First-principles data

We ran PBE+D3(BJ) on the (010) surface of Ge2N2O (space group Cmc21) (8.8 Å film) and found that its ionization energy is 6.58 eV.
When the (11-20) surface of NaBiS2 (space group R-3m) (4.0 Å film) is calculated with PBE+D3, the ionization energy is 4.65 eV.
We ran rSCAN on an isolated sheet of rhombohedral InGaSSe (space group R3m) (number of layers: 2) (remark: doubtful) and found that its ionization energy is 6.52 eV.
We ran LAK on rhombohedral B$_{2}$NP(11$\bar{2}$0) surface (space group R3m) (5.8 Å slab) and found that its ionization energy is 5.64 eV.
When monoclinic ordered Al$_{0.5}$Ga$_{0.5}$As(010) surface (space group Cm) (9.9 Å slab) is calculated with PBE+D3(BJ), the ionization energy is 5.14 eV.
When the (111) surface of C (space group Fd-3m) (16.5 Å film, hydrogen-capped) is calculated with PBE, the ionization energy is 3.45 eV.
We ran HSE06@PBE on ferroelectric lithium metatantalate(11$\bar{2}$0) surface (10.4 Å slab) and found that its ionization energy is 7.87 eV.
When tetragonal disodium tetrasulfide(110) surface (space group I$\bar{4}$2d) (10.3 Å slab) is calculated with PBE+D3, the ionization energy is 5.43 eV.
When the (010) surface of KLiAu2S2 (space group Amm2) (14.7 Å film) is calculated with HSE06@PBE (remark: doubtful: the cells may differ in a second way, such as a distortion that only some of them made, so their differences needn't come from the stated change), the ionization energy is 5.33 eV.
We ran LDA on rhombohedral Li$_{2}$Zn$_{2}$PAs(11$\bar{2}$0) surface (space group R3m) (8.3 Å slab) and found that its ionization energy is 4.25 eV.
When a (11$\bar{2}$0) thin film of germanium monotelluride (thickness ≈ 8 Å) is calculated with rev-vdW-DF2, the ionization energy is 4.97 eV.
We ran PBE+SOC on a sheet of Mo4Se3STe4 (remark: doubtful) and found that its ionization energy is 4.66 eV.
We ran PBEsol on wurtzite boron monophosphide(10$\bar{1}$0) surface (13.8 Å slab) and found that its ionization energy is 4.92 eV.
When beta-YDS(110) surface (space group C2/m) (10.7 Å slab) is calculated with PBE, the ionization energy is 6.34 eV.
We ran HSE06@PBE on zinc-blende gallium(III) nitride(110) surface (space group F$\bar{4}$3m) (11.2 Å slab) (remark: doubtful: the step to a band edge, which was taken from another method's bands, may not hold here) and found that its ionization energy is 6.62 eV. As measured, GaN (P63mc) has an ionisation energy of 7.5 eV (p-type; sum of electron affinity and band gap).
When tetragonal zinc(II) sulfide(001) surface (space group P4$_{2}$/mnm) (3.8 Å slab) is calculated with HSE06@PBE, the ionization energy is 7.30 eV. In the lab, ZnS (phase not stated) shows an ionisation energy of 7.6 eV.